First-principles data

Ga2SiTe (P3m1), +2% biaxial strain in the (0001) plane, other dimensions held; PBE+D3(BJ); lowest optical phonon frequency at Γ (imaginary shown as negative) 43.59 cm⁻¹
InHgO (P4/mmm); SevenNet-l3i5 (machine-learned potential) (remark: doubtful: it relaxed to a cell whose proportions differ from the given one's by over 8%); lowest optical phonon frequency at Γ (imaginary shown as negative) -47.54 cm⁻¹
Ga2AlN3 (R3), biaxially strained by +2.4% in the (0001) plane; DFT (PBE); lowest optical phonon frequency at Γ (imaginary shown as negative) 153.6 cm⁻¹; mean clamped-ion dielectric constant 5.601
L12 LaSn3 (Pm-3m); AM05; lowest optical phonon frequency at Γ (imaginary shown as negative) 64.89 cm⁻¹
CsLiTa2O6 (R3m); SevenNet-l3i5 (machine-learned potential); lowest optical phonon frequency at Γ (imaginary shown as negative) 97.84 cm⁻¹
Au4InBi (P-6m2); PET-OMat-S (machine-learned potential); lowest optical phonon frequency at Γ (imaginary shown as negative) -27.47 cm⁻¹
IrCo2Si6 (Immm); PET-OMat-S (machine-learned potential); lowest optical phonon frequency at Γ (imaginary shown as negative) 109.0 cm⁻¹
Al6P2As3Sb (Cm), +1.6% axial strain along [001] at fixed cross-section; DFT (PBE); lowest optical phonon frequency at Γ (imaginary shown as negative) 76.31 cm⁻¹
HfVO4 (I-4m2); PET-OMat-S (machine-learned potential); lowest optical phonon frequency at Γ (imaginary shown as negative) -134.3 cm⁻¹
W2NbC3 (Immm); PET-OMAD-S (machine-learned potential); lowest optical phonon frequency at Γ (imaginary shown as negative) 67.05 cm⁻¹
CaSrSn2O6 (P4/mmm), at 12 GPa; rigid-ion Morse (force field); lowest optical phonon frequency at Γ (imaginary shown as negative) -189.9 cm⁻¹
HfZrGe2O8 (C2/m); DFT (PBEsol); lowest optical phonon frequency at Γ (imaginary shown as negative) -90.82 cm⁻¹
In8Se5S3 (P3m1); PBE+D3(BJ); lowest optical phonon frequency at Γ (imaginary shown as negative) 13.09 cm⁻¹
FePtNi2 (Pmm2); SevenNet-l3i5 (machine-learned potential); lowest optical phonon frequency at Γ (imaginary shown as negative) 56.57 cm⁻¹
GaN; GFN1-xTB (tight binding); lowest optical phonon frequency at Γ (imaginary shown as negative) 97.20 cm⁻¹
LiAlBr4 (P-4m2); PBE+D3; lowest optical phonon frequency at Γ (imaginary shown as negative) 26.64 cm⁻¹
L12 PdAu3, uniaxial strain ∥ [001]: -1.5%; DFT (PBEsol); lowest optical phonon frequency at Γ (imaginary shown as negative) 94.06 cm⁻¹
alpha-GeTe (R3m), uniaxial strain ∥ [11-20]: +1%; DFT (LDA); lowest optical phonon frequency at Γ (imaginary shown as negative) 74.25 cm⁻¹
CdZnSc4O8 (F-43m); DFT (PBEsol); lowest optical phonon frequency at Γ (imaginary shown as negative) 115.8 cm⁻¹; mean clamped-ion dielectric constant 4.579; n_∞ (orientational average) 2.140; optical birefringence (extraordinary minus ordinary) 0.000
Pb5Zr3Hf2O15 (R3m); MACE-MPA-0 (machine-learned potential); lowest optical phonon frequency at Γ (imaginary shown as negative) -39.51 cm⁻¹
LiTaO3 (R-3c), uniaxial strain ∥ [1-100]: -1.5%; SevenNet-l3i5 (machine-learned potential); lowest optical phonon frequency at Γ (imaginary shown as negative) -156.0 cm⁻¹
ZnPb3O4 (P4mm), uniaxial strain ∥ [100]: +1%; PBE+D3(BJ); lowest optical phonon frequency at Γ (imaginary shown as negative) 28.38 cm⁻¹; mean clamped-ion dielectric constant 6.340; n_∞ (orientational average) 2.518
alpha-LiH2N (I-4), biaxially strained by -4.5% in the (110) plane; DFT (r2SCAN); lowest optical phonon frequency at Γ (imaginary shown as negative) 73.20 cm⁻¹; mean clamped-ion dielectric constant 2.660; n_∞ (orientational average) 1.631
V2TaNbO8 (Imm2); PET-OMat-S (machine-learned potential); lowest optical phonon frequency at Γ (imaginary shown as negative) 96.16 cm⁻¹
BAlAsSb (P3m1); PET-MAD-S 1.6 (machine-learned potential); lowest optical phonon frequency at Γ (imaginary shown as negative) 79.29 cm⁻¹
LiPdGa2 (Fm-3m), under 5 GPa; DFT (r2SCAN); lowest optical phonon frequency at Γ (imaginary shown as negative) 162.7 cm⁻¹
cubic BaTiO3 (Pm-3m), -2.4% uniaxial strain along [110]; DFT (PBE); lowest optical phonon frequency at Γ (imaginary shown as negative) -265.1 cm⁻¹
ZrSiN2O (Cc); DFT (PBEsol); lowest optical phonon frequency at Γ (imaginary shown as negative) 117.8 cm⁻¹
AgCu2Sn (P-6m2); PET-OMat-S (machine-learned potential); lowest optical phonon frequency at Γ (imaginary shown as negative) 72.54 cm⁻¹
GaAlAsSb (P3m1), +3.6% axial strain along [1-100] at fixed cross-section; PET-MAD-S 1.6 (machine-learned potential); lowest optical phonon frequency at Γ (imaginary shown as negative) 56.78 cm⁻¹
Mg2Cd (Fm-3m); DFT (PBEsol); lowest optical phonon frequency at Γ (imaginary shown as negative) 175.6 cm⁻¹
GeSnSTe (P4/mmm); DFT (PBEsol); lowest optical phonon frequency at Γ (imaginary shown as negative) -147.0 cm⁻¹